ScRh₆P₄ [P6̄], compare: mixture | BEEF-vdW | formation energy in BEEF-vdW -0.840 eV per atom | spread of the formation energy over BEEF-vdW's ensemble 0.142 eV per atom | spread of the energy above the mixture of its competing phases 48 meV per atom | share of the ensemble in which it lies below the mixture of its competing phases 30 %
SrSn₄ [Cmcm], compare: mixture | BEEF-vdW | formation energy in BEEF-vdW -0.303 eV per atom | spread of the formation energy over BEEF-vdW's ensemble 0.082 eV per atom | spread of the energy above the mixture of its competing phases 75 meV per atom | share of the ensemble in which it lies below the mixture of its competing phases 51 %
Sc₂Hf₃Ti₇N₁₂ [P4/mmm], compare: mixture | BEEF-vdW | formation energy in BEEF-vdW -1.652 eV per atom | spread of the formation energy over BEEF-vdW's ensemble 0.233 eV per atom | spread of the energy above the mixture of its competing phases 9 meV per atom | share of the ensemble in which it lies below the mixture of its competing phases 0.0 %
HoCu2In [Fm-3m], compare: mixture | BEEF-vdW | formation energy in BEEF-vdW -0.340 eV per atom | spread of the formation energy over BEEF-vdW's ensemble 0.034 eV per atom | spread of the energy above the mixture of its competing phases 28 meV per atom | share of the ensemble in which it lies below the mixture of its competing phases 47 %
zircon thorium germanate, compare: mixture | BEEF-vdW | formation energy in BEEF-vdW -2.793 eV per atom | spread of the formation energy over BEEF-vdW's ensemble 0.249 eV per atom | spread of the energy above the mixture of its competing phases 39 meV per atom | share of the ensemble in which it lies below the mixture of its competing phases 92 %
KRh₂P₂ [I4/mmm], compare: elements | BEEF-vdW | formation energy in BEEF-vdW -0.735 eV per atom | spread of the formation energy over BEEF-vdW's ensemble 0.053 eV per atom
CsKMg₂F₆ [Fm3̄m], compare: mixture | BEEF-vdW | formation energy in BEEF-vdW -3.354 eV per atom | spread of the formation energy over BEEF-vdW's ensemble 0.269 eV per atom | spread of the energy above the mixture of its competing phases 28 meV per atom | share of the ensemble in which it lies below the mixture of its competing phases 4 %
CaSiB [P6̄m2], compare: mixture | BEEF-vdW | formation energy in BEEF-vdW -0.355 eV per atom | spread of the formation energy over BEEF-vdW's ensemble 0.090 eV per atom | spread of the energy above the mixture of its competing phases 41 meV per atom | share of the ensemble in which it lies below the mixture of its competing phases 1 %
LiRh2Al [Fm-3m], compare: mixture | BEEF-vdW | formation energy in BEEF-vdW -0.675 eV per atom | spread of the formation energy over BEEF-vdW's ensemble 0.119 eV per atom | spread of the energy above the mixture of its competing phases 27 meV per atom | share of the ensemble in which it lies below the mixture of its competing phases 30 %
zirconium monophosphide (ZrP) [Fm3̄m], compare: structure | BEEF-vdW | formation energy in BEEF-vdW -1.346 eV per atom | spread of the formation energy over BEEF-vdW's ensemble 0.180 eV per atom | spread of the energy above the lower structure in its try's report 13 meV per atom | share of the ensemble in which it lies below the lower structure in its try's report 0.0 %
CsRuCuAs₂ [I4̄m2], compare: mixture | BEEF-vdW | formation energy in BEEF-vdW -0.263 eV per atom | spread of the formation energy over BEEF-vdW's ensemble 0.113 eV per atom | spread of the energy above the mixture of its competing phases 32 meV per atom | share of the ensemble in which it lies below the mixture of its competing phases 1 %
CaHf₂S₄ [P2/m], compare: mixture | BEEF-vdW | formation energy in BEEF-vdW -1.700 eV per atom | spread of the formation energy over BEEF-vdW's ensemble 0.157 eV per atom | spread of the energy above the mixture of its competing phases 16 meV per atom | share of the ensemble in which it lies below the mixture of its competing phases 0.0 %